Calculated properties

MACE-MPA-0 (machine-learned potential) run on triclinic ordered Si0.25Ge0.75O2 in No. 1 finished: volume = 16.8 Å³ per atom
GGA-PBEsol run on tetragonal BaMgO2 in No. 129, at 4 GPa finished: volume = 14.3 Å³ per atom
mBEEF run on tetragonal TiMo2Al2 in No. 127 finished: volume = 15.3 Å³ per atom
DFT-LDA run on tetragonal YScPt in No. 129 finished: volume = 21.6 Å³ per atom
GGA-PBEsol run on orthorhombic Sc3IrGa2AlGe2 in No. 38 finished: volume = 17.0 Å³ per atom
r2SCAN meta-GGA run on stannite Ag2ZnGeSe4 finished: volume = 24.8 Å³ per atom
PET-OMAD-S (machine-learned potential) run on rhombohedral Ge5C3 in No. 160 finished: volume = 14.8 Å³ per atom
OFR2 run on cubic NiIn2 in No. 225 finished: volume = 19.2 Å³ per atom